Computed values

hydroxylated hexagonal La2O3(0001), with 10.0 OH per nm², N atom (in C4H13HfN2O; bonded to 2 C and Hf; accepting an H bond from O; one of 2 alike) of the adsorbed product of the step O-Hf(NMe2)3* + H2O → O-Hf(NMe2)2(OH)* + HNMe2 (earlier: Hf(NMe2)4 binds at O-H and loses NMe2 as HNMe2), coverage 0.83 per nm² by r2SCAN ΔSCF on r2SCAN+rVV10 geometries (remark: not checked against measurements; one of several forms of this termination; the surface is metastable, as it has a lower form; the product may have lower forms) => initial-state N 1s binding energy shift (vs. N bound to 2 C and Hf in gaseous TDMAH) -1.21 eV
amorphous 5:1:6 indium-gallium-zinc oxide, In atom (bonded to 5 O at 2.03 to 2.48 Å), sample 7, generated by quenching, no defect introduced by r2SCAN with semicore states (remark: such values missed their lab check, which had only other elements; a learned potential made the glass) => ¹¹⁵In quadrupole coupling C_Q (eQV_zz/h) 318 MHz
amorphous In-Zn oxide (In:Zn = 1:1), O atom (bonded to 3 In and 1 Zn; 3.03 Å from the defect) at an O vacancy holding one H (charge -1; as H on metal; the missing O was bonded to 1 In and 2 Zn; nearest metals Zn at 1.7 Å, In at 1.9 Å, Zn at 2.0 Å, Zn at 3.1 Å and Zn at 3.4 Å) by HSE06 on r2SCAN geometries (remark: such values missed their lab check; a learned potential made the glass; it may ionize in a larger cell; metals trap two of the electrons, and in HSE06 such forms are almost never as stable as charge +1) => oxygen-17 quadrupolar coupling C_Q -2.38 MHz
HfO2(-111) (monoclinic, hydroxylated, 2.3 terminal OH nm⁻² + 2.3 bridging OH nm⁻²), surface O atom (bonded to Hf, and to Zr of the adsorbate; accepting an H bond from O; level with the adsorbate-free surface's top heavy atom) beside the adsorbed product of the step O-H* + ZrCp(NMe2)3 → O-Zr(C5H5)(NMe2)2* + HNMe2, surface concentration Γ = 0.76 nm⁻² by r2SCAN ΔSCF on r2SCAN+rVV10 geometries (remark: its lab check passed, but had no case like this; the product may have lower forms) => E_B(O 1s) (adsorbate-free surface E_vac = 0, calibrated to one experimental line) 534.72 eV, O 1s core-level shift with respect to the substrate line -0.49 eV, O 1s core-level shift excluding final-state screening, relative to the same line of the substrate -0.39 eV, O 1s XPS shift due to final-state effects, measured from the substrate's own peak -0.10 eV